Calculated properties

crystal, symmetry, system, functional, remark, result, lab value
trigonal aluminum gallium nitride (AlGaN2), "P3m1, No. 156", "(11-20) surface plane, 6.3 Å film", PET-MAD-S 1.6 (machine-learned potential), -, γ_surf 2.15 J m-2, -
trigonal CN3Nb4, "P-3m1, No. 164", "neutral V_C, 32-atom cell", DFT-PBEsol, -, electronic density of states near the Fermi level (within about 0.4 eV) 0.327 states/eV per atom, -
orthorhombic titanium iridium oxide (TiIrO4), "Cmmm, No. 65", "neutral V_Ir, 24-atom cell", DFT-PBE, -, average outward relaxation of the first-neighbor shell around the defect 0.180 angstrom; displacement d_max of the most displaced host atom 0.266 angstrom, -
monoclinic Rh3Ni2 intermetallic, "C2/m, No. 12", -, DFT-PBE, -, mean atomic volume 12.9 Å³/atom, -
rhombohedral magnesium zinc sulfide (Mg3ZnS4), "R-3m, No. 166", "(11-20) surface plane, 9.1 Å film", DFT-PBEsol, -, average nearest-neighbour interatomic distance 2.422 angstrom; film thickness t from the outermost nuclear positions 7.808 angstrom; minimum distance between any two atoms 2.277 angstrom, -
Si3C, P-1, -, DFT-PBE, -, electronic density of states near the Fermi level (within about 0.4 eV) 0.132 states/eV per atom, -
antifluorite Na2Te(111) surface, -, 8.4 Å film, DFT-PBE, -, calculated E_gap 2.20 eV, -
monoclinic zinc cadmium mercury sulfide (Zn3Cd2HgS6), "Pm, No. 6", -, MACE-MPA-0+D3(BJ) (machine-learned potential), -, incompressibility 68 GPa, -
monoclinic Hf2S3Se3Ti, "Cm, No. 8", "two-dimensional crystal, 2 layers", rev-vdW-DF2, -, electron affinity 5.60 eV, -
L12 MnZn3, "Pm-3m, No. 221", -, DFT-PBEsol, not the ground state, electronic density of states near the Fermi level (within about 0.2 eV) 0.583 states/eV per atom; Fermi-surface average of vF 4.850 10⁵ m/s; degree of spin polarisation around EF -27.92 %; maximum spin magnetic moment on a single atom 2.846 μ_B, "MnZn3 (α): ordered moment 2.5 μB (for Mn, neutron diffraction)"
Li3FeN2, C2/c, "neutral Li-on-Fe antisite, 24-atom cell", DFT-PBEsol, -, average outward relaxation of the first-neighbor shell around the defect 0.089 angstrom; displacement d_max of the most displaced host atom 0.117 angstrom, -
monoclinic Bi3SbSe3Te3, "Pm, No. 6", -, PBE+D3(BJ), -, electron effective mass m* 0.11 m_0, -
zinc-blende GaP, F-43m, "(110) surface, 3.9 Å film", HSE06@PBE, -, electron affinity 3.44 eV, "electron affinity 3.45 eV (single crystal, (110) face, cleaved surface, approximate preliminary value, photoemission)"
CsCl-type AuMg, -, -, PET-OMAD-S (machine-learned potential), -, formation energy from the elements -0.59 eV atom⁻¹, -
rhombohedral ClCuLaN(11-20) surface, "R3m, No. 160", 8.0 Å film, DFT-PBE, -, electron affinity 1.83 eV, -
rhombohedral nickel oxide (NiO), "R-3m, No. 166", "Fe_Ni, under -3% of biaxial strain in the (0001) plane, 1 in 14", revPBE, "doubtful: the moment doesn't fit the electron count, so bands are partly filled on this k-mesh", net spin magnetisation per cell 2.464 μ_B; maximum spin magnetic moment on a single atom 3.378 μ_B, -